formula  case  method  remark  result
Zn/W co-substituted anatase TiO₂ with 1 Zn and 1 W on the Ti sublattice per 8 f.u.  lowest-energy configuration found, relaxed to zero stress, space group P-42m  HSE06 on r²SCAN+rVV10 geometries  not checked against measurements  computed band gap 3.7 eV
clean GaN(10-10)  reaction SiH2Cl2(g) → SiH2Cl* + Cl* (dissociative adsorption; SiH2Cl goes to the N atom and Cl to the Ga atom) at two bonded surface atoms (bare Ga and bare N), 1.32 nm² cell  r²SCAN+rVV10  this method missed its lab check on barriers; a lower path may exist; no saddle was found  activation barrier (from the start of the path) 0.00 eV